ordered Ni$_2$Sn$_{0.5}$Si$_{0.5}$O$_4$ (F$\bar{4}$3m) by LDA (remark: doubtful: it includes the strain energy of another functional's geometry) -> ΔH$_{mix}$ relative to Ni$_2$SiO$_4$ (Fd$\bar{3}$m) and Ni$_2$SnO$_4$ (Fd$\bar{3}$m) 18.01 meV atom⁻¹